crystal; space group; case; method; remark; result
titanium(IV) carbide; P63mc; -; DFT (r2SCAN); doubtful; "mean high-frequency relative permittivity 31.52; polarization-averaged long-wavelength refractive index 5.614"
NaLiSiH6; F-43m; [111] axis strained uniaxially by +0.5%; GW (G₀W₀@PBE); -; calculated band gap 3.83 eV